Calculated properties

HISS run on Sn on In's site with added H near the interface of amorphous Al2O3 on bixbyite In2O3(001), 0.9 Å into the bixbyite In2O3 from interface 1 (remark: one site in one model; a metastable level in HSE06; the passivant doesn't stay bonded at the defect; its depth differs with its charge; the same calculation in HSE06 missed its lab check) finished: E(+1/0) − EV in bixbyite In2O3 = 1.77 eV